First-principles data

Compound; Symmetry; Functional; Remark; ΔE_mix vs. Pm-3n W₃Re and Pm-3n Mo₃Re [meV/atom]
Mo5WRe2; P-4m2; rSCAN; doubtful: it includes the strain energy of another functional's geometry; -2.601